DFT results

Task: estimate the SevenNet-0+D3(BJ) (machine-learned potential) result for AlGa4As5 in Cm, No. 8.
Answer: frequency of the lowest Γ-point optical mode (negative values denote imaginary frequencies) 40.50 1/cm